Computed values

1. InGaZnO4 quenched into the amorphous state at 3 K ps⁻¹, Ga atom (bonded to 4 O; 3.44 Å from the defect) at an O vacancy (charge 0; the missing O was bonded to 2 In and 1 Ga; nearest metals Ga at 1.5 Å, In at 1.8 Å, In at 2.4 Å, Zn at 3.2 Å and Zn at 3.2 Å): r²SCAN (remark: such values missed their lab check; a learned potential made the glass; the sign means little, as η is near 1) gallium-71 quadrupolar coupling C_Q 15.4 MHz, EFG tensor asymmetry 0.99